[DFT-PBEsol] TiV2NbO8 in Cmmm, #65, (100)-plane biaxial strain: +1.2%: magnetic moment = 0.25 μB/atom
[hybrid DFT (HSE06)] W2CrS6O3 in Cmmm, #65: magnetic moment = 0.24 μB/atom